{"compound": "atomic N adsorbed on bare NiAl(110)", "system": "coverage 1.08 per nm²", "method": "RPBE", "remark": "a bond of the surface opens", "shortest N(adsorbate)-Ni(surface) bond length [angstrom]": 1.90}
{"compound": "SiHOCH(CH₂N(CH₃)₂)(CH₃) adsorbed on the Ni termination of δ-Ni₂Si(100) (unit cell with b < a < c)", "method": "rev-vdW-DF2", "shortest adsorbate-to-substrate N–Ni bond distance [angstrom]": 2.06, "shortest adsorbate-to-substrate Si–Ni bond distance [angstrom]": 2.24, "d_C–C of the adsorbed species [angstrom]": 1.52, "longest C–N bond in the adsorbed species [angstrom]": 1.50, "intramolecular C–O bond length of the adsorbed species [angstrom]": 1.43, "intramolecular O–Si bond length of the adsorbed species [angstrom]": 1.67}